Simulation summary

MoNbTi2N2 [Imm2, no. 44]; HSE06; formation energy -0.97 eV per atom
ScCsGeBr6 [P312, no. 149], [11-20], [0001] shear strain component = +1.5%; r2SCAN (remark: without LO-TO splitting); highest zone-center phonon 253 cm⁻¹
InHfSc2C [P4/mmm, no. 123], under uniaxial strain of +1.5% in the [110] direction; PBEsol; volume 18.2 Å³ per atom
In3Ta2HfTi6 [Cmmm, no. 65]; mBEEF; formation energy -0.15 eV per atom
Se4O9 [R-3, no. 148]; rVV10; formation energy -0.59 eV per atom
ordered MgSe0.5Te0.5 [P3m1, no. 156], 1.5 GPa; revPBE0; volume 29.3 Å³ per atom
CdIr2Ba [R-3m, no. 166]; PBEsol; bulk modulus 88 GPa
phosphorus(III) chloride [P-1, no. 2]; PBE0; calculated smallest direct gap 5.492 eV
Zn2Ge2P3Sb [C2, no. 5]; HSE06; shortest distance from Sb to its first shell of neighbours 2.585 Å; longest distance from Sb to its first shell of neighbours 2.602 Å
PbSnSeTe [P63mc, no. 186]; LDA (remark: without LO-TO splitting); highest zone-center phonon 188 cm⁻¹
Ba2CaScSb2 [P-4m2]; WC; density of states within about 0.2 eV of the Fermi level 1.586 states/eV per atom
CaNa2GeCl6 [R3, no. 146], 0.5 GPa; HSE06+BSE; binding energy of the lowest direct exciton 0.859 eV; energy of the lowest bright exciton 4.243 eV; refractive index at 589 nm with excitons 2.016
AlRbAsH [P3m1, no. 156]; DD-r2SCANH; calculated smallest direct gap 3.396 eV
IrCo4 [I4/m]; PET-OMat-S (machine-learned potential); formation energy 0.04 eV per atom
Sc4SiSe3 [I4/mmm, no. 139], under uniaxial strain of -1% in the [100] direction; PET-OMAD-S (machine-learned potential) (remark: without LO-TO splitting); highest zone-center phonon 366 cm⁻¹
IrPdO4 [Cmmm], +2.25% biaxial strain in the (001) plane, other dimensions held; M06-SX; calculated band gap 0.00 eV